Simulation summary

We ran DFT-r2SCAN on the (110) surface of RhCu4Al5 (P4/m) (9.3 Å film) and found that its density of states within about 0.2 eV of the Fermi level is 0.318 states/eV per atom.
When Sb on the Ti site in β-aluminum titanate (#63) (substitution level 1/6) is calculated with DFT-PBEsol, the net spin moment of the cell is 1 μB and the largest spin moment on one atom is 0.153 μB.
We ran PET-OMAD-S (machine-learned potential) on ordered Hf0.25Zr1.75N (#156) and found that its bulk modulus is 146 GPa.
We ran DFT-HSE06 on CuO (I4/m) (remark: doubtful: it includes the strain energy of another functional's geometry) and found that its formation energy is -0.32 eV per atom. As measured, CuO (tenorite, C2/c) has a formation enthalpy of -157.3 kJ/mol (298 K).
When Ca3Cu2O4Br2 (I4/mmm) is calculated with rVV10, the density of states within about 0.4 eV of the Fermi level is 0.155 states/eV per atom.
When the (110) facet of CoMgAs (#62) (10.1 Å thick film) is calculated with DFT (LDA) (remark: doubtful: it includes the strain energy of another functional's geometry), the surface energy is 1.80 J/m².
When Re on the Cu site in Cu2MgSiS4 (#31) (substitution level 1/8) is calculated with MACE-MPA-0 (machine-learned potential), the substitution energy is 3.94 eV.
When Pd3LaGe (#74) is calculated with PET-MAD-S 1.6 (machine-learned potential), the volume is 20.0 Å³ per atom.
When the (100) surface of Mg2AgAlS4 (I-42m) (8.5 Å film) is calculated with r²SCAN+rVV10, the surface energy is 1.08 J/m².
When YRuZn2 (I4/mmm) is calculated with r²SCAN+SOC, the density of states within about 0.4 eV of the Fermi level is 0.356 states/eV per atom.
We ran DFT-r2SCAN on the (010) facet of Cd2OS (#8) (7.7 Å thick film) and found that its ionization energy is 6.03 eV.
We ran r²SCAN+rVV10 on the (100) facet of GaNiRuV (#119) (3.8 Å thick film) and found that its work function is 4.76 eV.
When I on the Te site (5-fold site) in SnBa2Te3 (#2) (substitution level 1/18) is calculated with r²SCAN+rVV10 (remark: doubtful), the calculated widest gap near the Fermi level is 1.705 eV and the calculated gap between filled and empty levels is 0.000 eV.
When PtIr3Nb4Ca2 (#38) is calculated with DFT-HSE06, the density of states within about 0.4 eV of the Fermi level is 0.441 states/eV per atom.
When a (110)-oriented film of Mn2VNb (roughly 10 Å in thickness, outermost Mn sites occupied by Fe) is calculated with DFT-r2SCAN, the work function is 4.54 eV.
We ran r²SCAN+D3(BJ) on Te on the Br site in YClBr2 (#12) (substitution level 1/16) and found that its lattice constant a is 7.127 Å, its lattice constant b is 11.99 Å, its lattice constant c is 6.780 Å, its mean distance from the doped site to its 2 nearest neighbours is 3.060 Å and its change in volume per atom is 0.736 %.